Simulation summary

PBE+D3(BJ) predicts that monoclinic ordered Al0.5Ga1.5O3 (Cm, #8) ((010) plane strained biaxially by +2%, remaining dimensions unchanged) has an orientationally averaged effective hole mass (harmonic average) of 3.587 m_0.